First-principles data

compound; symmetry; case; theory; remark; result
Sb2SeTe2; -; 2D sheet; HSE06@PBE; doubtful; electron affinity 3.84 eV
calcium titanium manganese oxide (Ca2Ti2MnO8); No. 12; +2% (001) biaxial strain, out-of-plane dimension fixed; PBEsol; -; computed E_g 1.82 eV
ordered CdS0.75Te0.25; No. 156; -3.6% (0001) biaxial strain, out-of-plane dimension fixed; PBEsol; -; "E(ε) − E(0) 30.86 meV/atom; mean in-plane stress (negative in compression) -5.176 GPa"
ReSTe; P-6m2; -; PBEsol; -; N(E) within ~0.2 eV of E_F 0.849 states/eV per atom